compound; space group; case; functional; remark; result; observed
AgCdIrH6; F-43m; fixed NaCdIrH6 cell; BLYP+D3(BJ)+SOC; without LO-TO splitting; highest zone-center phonon frequency 2078 cm⁻¹; -
CaPdF6; Fm-3m; -; GW (G0W0@r²SCAN); -; calculated band gap 6.39 eV; -
magnesium metasilicate (MgSiO3); Pmma; -; PBEsol+D3(BJ); doubtful: it includes the strain energy of another functional's geometry; formation energy -2.78 eV per atom; MgSiO3 (phase not stated): formation enthalpy -370.2 kcal/mol (298 K)
YAu2Si2; I4/mmm; -; r2SCAN; -; "density 9.744 g/cm³; mean distance to the nearest neighbour 2.576 Å; lattice constant a 4.249 Å; lattice constant c 10.17 Å; mean distance from the Au site to its 4 nearest neighbours 2.544 Å"; a = 4.23, c = 10.18 Å (ThCr2Si2 type, X-ray powder diffraction)
LuSF; P4/nmm; -; PBE0+SOC; -; highest zone-centre vibration of the computed cell 386.4 cm⁻¹; -
NbMoCN; R3m; at 10 GPa; PBEsol; without LO-TO splitting; highest zone-center phonon frequency 741 cm⁻¹; -
Cs4AuI2Cl; P2/m; -; SevenNet-l3i5+D3(BJ) (machine-learned potential); -; elastic Debye temperature 85.83 K; -
RhPd; P4/mmm; fixed RhNi cell; PBEsol; -; resistivity at 300 K 3.6 μΩ cm; -
Pb2SnSe2Te; P-3m1; -; HISS; -; calculated smallest direct gap 0.622 eV; -
Zr4Se3S; I4mm; -; PBEsol; -; bulk modulus 100 GPa; -
LuCuO2; R-3m; -; MACE-MPA-0 (machine-learned potential); -; volume 14.7 Å³ per atom; -
AgCu2PTe4; I-42m; -; HSE06; -; calculated band gap 0.72 eV; -